diffusion of the pair of substitutional Ge and a vacancy on Si sites along the Σ13 (510)[001] symmetric tilt grain boundary in diamond-cubic Si (in the 0 charge state) was studied in HSE06 (remark: not checked against measurements), where its energy barrier to migration along [001] equals 2.40 eV, its energy barrier to migration along [1-50] equals 2.51 eV, its lowest-direction migration energy relative to bulk equals 1.79 eV and its migration barrier in the easiest direction minus the bulk's, plus the segregation energy equals 0.10 eV. Within r2SCAN, diffusion of the pair of substitutional C and a vacancy on Si sites along the (011) twin boundary in C54 TiSi2 (conventional cell with a the shortest and c the longest edge) (remark: not checked against measurements) is found to have an energy barrier to migration along [100] of 1.26 eV, an energy barrier to migration along [01-1] of 1.02 eV, a lowest-direction migration energy relative to bulk of -0.31 eV and a migration barrier in the easiest direction minus the bulk's, plus the segregation energy of -0.28 eV. Diffusion of interstitial Rh in Ti in No. 194 was studied in PBEsol on r²SCAN geometries (remark: not checked against measurements; activation energies built on it missed their lab check), where its migration energy for three-dimensional diffusion equals 0.33 eV. Vacancy-assisted Ag migration in Mo2C in No. 60 (replacing molybdenum, paired with a molybdenum vacancy, with a < c < b) was studied in PBEsol on r²SCAN geometries (remark: not checked against measurements; activation energies built on it missed their lab check), where its migration energy for three-dimensional diffusion equals 3.06 eV and its E_saddle,max (solute hops) − E_min (solute–vacancy pair) equals 1.34 eV. Vacancy-assisted Os migration in Ni3Si in No. 221 (replacing nickel, with a nickel-site vacancy as its partner) was studied in optB86b-vdW on r²SCAN geometries (remark: not checked against measurements; activation energies built on it missed their lab check), where its migration energy for three-dimensional diffusion equals 1.25 eV and its E_saddle,max (solute hops) − E_min (solute–vacancy pair) equals 1.25 eV. Within optB86b-vdW on r²SCAN geometries, vacancy-assisted Bi migration in Al in No. 225 (replacing aluminum, with an aluminum-site vacancy as its partner) (remark: not checked against measurements) is found to have a migration energy for three-dimensional diffusion of 0.59 eV, an E_saddle,max (solute hops) − E_min (solute–vacancy pair) of 0.21 eV and a binding energy of the solute–vacancy pair (positive values mean binding) of 0.45 eV. Within optB86b-vdW on r²SCAN geometries, vacancy-assisted Ca migration in Ni2Si in No. 62 (substitutional on the Ni site, paired with a Ni vacancy, b < a < c setting) (remark: not checked against measurements; an upper bound; activation energies built on it missed their lab check) is found to have an activation energy for migration in the [100] direction of 1.64 eV and an upper-bound activation energy for migration in three dimensions of 1.86 eV. Co migration by the interstitial mechanism in rhombohedral LaAlO3 in R-3c (path: the lowest for long-range travel, charge 0) was studied in PBEsol (remark: not checked against measurements), where its activation energy for migration equals 1.40 eV. diffusion of the Si vacancy along the coincidence interface of Si-terminated NiSi2(111) with Ta-terminated WC-type TaN(0001) (domain-matched at 7:12 surface unit cells, 10.9° twist, TaN carrying strains of -1% and -1%) was studied in r2SCAN (remark: this method missed its lab check; an idealized interface), where its energy barrier to migration along [-101] equals 1.33 eV, its energy barrier to migration along [1-21] equals 1.33 eV, its lowest-direction migration energy relative to bulk equals -0.05 eV and its migration barrier in the easiest direction minus the bulk's, plus the segregation energy equals 0.13 eV. Within RPBE on r²SCAN geometries, vacancy-assisted Ni migration in HfC in No. 225 (replacing carbon, with a carbon-site vacancy as its partner) (remark: not checked against measurements; activation energies built on it missed their lab check) is found to have a migration energy for three-dimensional diffusion of 2.88 eV and an E_saddle,max (solute hops) − E_min (solute–vacancy pair) of 1.14 eV. Within PBEsol on r²SCAN geometries, diffusion of interstitial Re in NbN in No. 187 (remark: not checked against measurements) is found to have an E_m in the (001) plane of 1.59 eV, a migration energy for three-dimensional diffusion of 2.07 eV and a solution energy at the highest saddle point, relative to bulk Re of 13.97 eV. Within optB86b-vdW on r²SCAN geometries, diffusion of interstitial Re in TiC in No. 225 (remark: not checked against measurements) is found to have a migration energy for three-dimensional diffusion of 1.18 eV, a solution energy at the highest saddle point, relative to bulk Re of 10.14 eV, an energy cost of the true interstitial over the most stable form, where it replaces a host atom on its site of 0.41 eV and a migration barrier for purely interstitial diffusion, without occupying a host lattice site of 1.33 eV.